{"formula": "Rb₄ZnSb₂", "sg": "R3̄m, no. 166", "xc": "AK13", "mean clamped-ion dielectric constant": 3.730, "polarization-averaged long-wavelength refractive index": 1.931}
{"formula": "NiCoS2", "sg": "P-4m2", "case": "+1.5% uniaxial strain along [100]", "xc": "rVV10+SOC", "D(E) averaged from about 0.4 eV below to about 0.4 eV above EF [states/eV per atom]": 1.039, "maximum spin magnetic moment on a single atom [μ_B]": 1.238, "maximum magnitude of the site-projected orbital moment [μ_B]": 0.044}
{"formula": "Zr6AlN", "sg": "R-3", "xc": "MACE-MPA-0 (machine-learned potential)", "mean atomic volume [A^3/atom]": 19.7}
{"formula": "HfSSe", "sg": "P3m1, no. 156", "xc": "DD-RSH-CAM", "calculated energy band gap [eV]": 1.11}
{"formula": "K₂NaNbO₄", "sg": "I4̄, no. 82", "xc": "GGA-PBEsol", "density [g/cc]": 2.826, "average nearest-neighbor distance [angstrom]": 2.113, "lattice parameter a [angstrom]": 5.729, "cell length c [angstrom]": 9.240, "mean distance d_avg of the 4 nearest atoms from the Nb site [angstrom]": 1.856}
{"formula": "scandium sesquioxide", "sg": "P6₃/mmc, no. 194", "case": "in the unit cell of In₂O₃", "xc": "GGA-PBEsol", "calculated energy band gap [eV]": 2.86, "experiment": "unstrained Sc2O3 (Ia-3): band gap 6.0 eV (approximate)"}
{"formula": "Ba2CaTa2O8", "sg": "R-3m", "xc": "r²SCAN", "remark": "doubtful: the cell and its end members may not have kept one structure", "enthalpy of mixing ΔH_mix from the R3̄m end members Ba₃Ta₂O₈ and Ca₃Ta₂O₈ [meV per atom]": 52.07}
{"formula": "MgSn₂S₂Se", "sg": "I4/mmm, no. 139", "xc": "HSE", "calculated energy band gap [eV]": 0.84}
{"formula": "TiW₂CN₂", "sg": "P3m1, no. 156", "xc": "HSE", "Hill-averaged shear modulus GH [GPa]": 253.7, "Hill Young's modulus EH [GPa]": 616.4, "elastic stiffness c11 [GPa]": 712.9, "elastic stiffness c12 [GPa]": 215.1, "elastic stiffness c13 [GPa]": 138.0, "elastic stiffness c33 [GPa]": 832.4}
{"formula": "BaPdTe2", "sg": "I-4m2", "xc": "WC", "D(E) averaged from about 0.2 eV below to about 0.2 eV above EF [states/eV per atom]": 0.421, "average vF [10⁵ m/s]": 4.761}
{"formula": "SrLaZn₂Sb₂", "sg": "P3̄m1, no. 164", "case": "in the unit cell of SrLaCu₂Sb₂", "xc": "r²SCAN", "300 K lattice-scattering resistivity in the basal plane [μΩ-cm]": 65.49, "300 K lattice-scattering resistivity along c [μΩ-cm]": 69.95, "λ": 0.598, "electron mean free path at 300 K [nm]": 3.426}
{"formula": "Ti3TaIn2", "sg": "P4/mmm", "xc": "LDA", "D(E) averaged from about 0.2 eV below to about 0.2 eV above EF [states/eV per atom]": 0.740}
{"formula": "YWN₃", "sg": "P2₁/m, no. 11", "xc": "r²SCAN", "E_form [eV/atom]": -1.22}
{"formula": "sodium carbodiimide", "sg": "C2/m, no. 12", "xc": "HSE", "lattice parameter a [angstrom]": 5.017, "length of lattice vector b [angstrom]": 4.988, "cell length c [angstrom]": 5.626, "density [g/cc]": 2.175, "average nearest-neighbor distance [angstrom]": 1.701, "cell angle beta (conventional cell) [deg]": 111.1}
{"formula": "BaPtGe₃", "sg": "Fmm2, no. 42", "xc": "OFR2", "D(E) averaged from about 0.4 eV below to about 0.4 eV above EF [states/eV per atom]": 0.332}
{"formula": "Sr₃Ga₂SnPb", "sg": "Imm2, no. 44", "case": "in the unit cell of Sr₃Ga₂SnGe", "xc": "r²SCAN", "lowest optical phonon frequency at Γ (imaginary shown as negative) [cm-1]": 44.57}